| compound | space group | theory | result |
|---|---|---|---|
| orthorhombic La$_{2}$SbTe | No. 67 | PBEsol | lowest Γ-point phonon frequency excluding acoustic modes (imaginary reported as negative) 46.74 cm^-1 |
| Ti4Ru2Fe4Ir2Zn3Ga | Fmm2 | PBEsol | calculated bandgap 0.00 eV |
| orthorhombic LaO$_{6}$Sc$_{3}$ | No. 44 | mBJ | calculated bandgap 4.25 eV |
| tetragonal Ga$_{4}$HgInTe$_{8}$ | No. 111 | PET-MAD-S 1.6 (machine-learned potential) | lowest Γ-point phonon frequency excluding acoustic modes (imaginary reported as negative) 32.62 cm^-1 |